With DFT (r2SCAN), we obtain for hexagonal NbP in P6_3/mmc, No. 194 (started as wurtzite) (remark: doubtful: it includes the strain energy of another functional's geometry) a ΔE relative to I41md of 413.5 meV/atom.